Ti3Sn, (110) film, about 10 Å thick, with Pb for the outermost Sn / PBEsol / work function: 4.3 eV
CoRhSb$_{4}$ (Pc) / PBEsol / formation energy per atom: -0.3 eV per atom
In$_{5}$Sb$_{3}$S$_{3}$ (Pmm2) / HSE06 / lattice parameter along the a axis: 4.392 Å / unit-cell parameter b: 13.12 Å / unit-cell edge length c: 6.364 Å / ρ: 4.689 g/cm3 / mean NN distance: 2.575 Å / average nearest-neighbor distance around Sb (CN = 4): 2.801 Å
calcite-type FeBO$_{3}$ / LDA / highest spin magnetic moment among all atomic sites: 3.571 Bohr magnetons; vs lab value: ordered moment = 4.7 μB (for Fe, 77 K)